Crystal  Symmetry  Case  Functional  Remark  Principal component of A(¹⁷O) with the smallest absolute value [MHz]  ¹⁷O HFC principal value A_ii (second largest in magnitude) [MHz]  ¹⁷O principal hyperfine coupling constant (largest in magnitude) [MHz]  Core correction A_1c to the ¹⁷O Fermi-contact hyperfine coupling [MHz]
alpha-quartz SiO2  P3221  interstitial C, charge +1, spin 1/2, about C1 symmetry, nucleus: O with 2 Si at 1.58 to 1.64 Å, 3.87 Å from the atom with the most spin  hybrid DFT (HSE06)  a lower, rearranged state exists  -6.87  -7.07  -21.0  3.48
rutile TiO2  P42/mnm  Ti vacancy defect, charge 0, spin 1, about C1 symmetry, nucleus: O with 2 Ti at 1.79 to 1.81 Å, 2.45 Å from the atom with the most spin  hybrid DFT (HSE06)  the state is in doubt  -0.44  -0.74  -7.25  1.62
bixbyite In2O3  Ia-3  In vacancy defect, charge -2, spin 1/2, on the In site with 6 O at a mean 2.19 Å, about C1 symmetry, nucleus: O with 4 In at 2.17 to 2.26 Å, 2.73 Å from the atom with the most spin  hybrid DFT (HSE06)  this charge is never the stable one  3.86  4.07  -22.5  7.35
monoclinic HfO2  P21/c  interstitial Co, charge +2, spin 1/2, about Ci symmetry, nucleus: O with 4 Hf at 2.17 to 2.23 Å, 3.1 Å from the atom with the most spin, mean of 2 alike  hybrid DFT (HSE06)  -  0.15  0.24  -1.48  0.16
HfZrO4  Pc  La on the Hf site, polar orthorhombic phase, Hf and Zr in alternate (001) planes, charge +2, spin 3/2, about C1 symmetry, nucleus: O with 1 O at 2.08 Å, 2 Hf at 2.19 to 2.26 Å and 2 Zr at 2.22 to 2.34 Å, 6.34 Å from the atom with the most spin  hybrid DFT (HSE06)  a lower, rearranged state exists; the defect's images may have set the spin's place  -1.49  -1.62  -67.3  18.8
α-Al2O3  R-3c  H–H complex (H_i–H_i), charge -1, spin 1/2, about C1 symmetry, nucleus: O with 4 Al at 1.86 to 1.95 Å and 1 H at 2.03 Å, 2.03 Å from the atom with the most spin  hybrid DFT (HSE06)  this charge is never the stable one  -29.8  -29.8  -57.8  6.87
wurtzite ZnO  P63mc  N–vacancy complex (N_O–Vac_O), charge 0, spin 1/2, about Cs symmetry, nucleus: O with 4 Zn at 1.94 to 1.99 Å, 1.94 Å from the atom with the most spin, mean of 2 alike, the higher in isotropic coupling's size of 2 such  hybrid DFT (HSE06)  this charge is never the stable one  -14.3  -14.4  -26.0  2.91
Si2N2O  Cmc21  N on O's site next to interstitial H, charge -1, spin 1/2, about Cs symmetry, nucleus: O with 2 Si at 1.62 Å, 3.44 Å from the atom with the most spin  hybrid DFT (HSE06)  this charge is never the stable one  -24.1  -24.3  -36.0  2.62
m-ZrO2  -  O self-interstitial, charge -1, spin 1/2, about C1 symmetry, nucleus: O with 1 O at 2.04 Å and 3 Zr at 2.10 to 2.21 Å, 2.04 Å from the atom with the most spin  hybrid DFT (HSE06)  this charge is never the stable one  10.8  11.5  -183  56.4
α-quartz GeO2  P3121  vacancy of O next to interstitial H, charge 0, spin 1/2, about C1 symmetry, nucleus: O with 1 H at 0.98 Å and 2 Ge at 1.80 to 2.17 Å, 3.75 Å from the atom with the most spin  hybrid DFT (HSE06)  this charge is never the stable one  -36.7  -36.9  -44.4  1.20
InGaZnO4  P2/m  interstitial Ga, Ga and Zn ordered in rows, charge +2, spin 1/2, about Cs symmetry, nucleus: O with 1 Ga at 2.00 Å and 3 In at 2.12 to 2.21 Å, 2.12 Å from the atom with the most spin  hybrid DFT (HSE06)  this charge is never the stable one  -53.1  -53.4  -83.7  7.50